DFT results

Crystal	Space group	Theory	Energy of formation [eV per atom]
LiCuZnSiS4	I-4	HSE06	-0.93
CaPt2Sn	Cmcm, No. 63	r2SCAN	-0.81